Task: estimate the N12 result for the point defect Zr_Ti (next to 8 Ti and 4 Zn) in Ti4AuZn intermetallic (space group P4/mmm) (site fraction 1/16).
Answer: substitutional energy 0.13 eV